Calculated properties

formula; symmetry; functional; Zr 4d electron count per atom (filled states); centroid of the occupied Zr 4d PDOS (E_F = 0) [eV]; Ti 3d electron count per atom (filled states); centroid of the occupied Ti 3d PDOS (E_F = 0) [eV]; Zn 3d electron count per atom (filled states); centroid of the occupied Zn 3d PDOS (E_F = 0) [eV]
TiZn3Zr4; P4/mmm, tetragonal; r²SCAN; 3.4; -1.48; 2.9; -0.94; 9.9; -7.17